Simulation summary

[ωB97M-V/SMD//B3LYP-D4] aqueous cleavage of the Si-N bond of Si(NH2)2(OH)-NHSiH3 (a cluster model of silicon nitride) by acetic acid, extra explicit waters: 3, etchant: 1 M, mechanism: associative (remark: this method missed its lab check; in ωB97M-V/SMD it lies below a neighboring minimum, so is no barrier from that side): Gibbs energy of the third transition state relative to the separated reactants (H transfer, 25 °C) = -8.0 kJ/mol
[PBE0-D3(BJ)/SMD//B3LYP-D4] HF attack on Ge(OH)3-Cl with Ge–Cl cleavage in water, extra explicit waters: 3, etchant: 1 M, mechanism: associative (remark: this method missed its lab check; in ωB97M-V/SMD it lies below a neighboring minimum, so is no barrier from that side): Gibbs energy of the third transition state relative to the separated reactants (Ge-Cl breaks and H transfer, 25 °C) = 17.2 kJ/mol